r2SCAN+rVV10 gives Tl4Ta2S11 (P-1) an avg. Bader vol. (Tl) of 29.2 Å^3, an avg. Bader vol. (Ta) of 11.9 Å^3 and an avg. Bader vol. (S) of 26.5 Å^3.
r²SCAN predicts that Pd13Sn2 (P-1) has an avg. Bader vol. (Pd) of 15.5 Å^3 and an avg. Bader vol. (Sn) of 15.0 Å^3.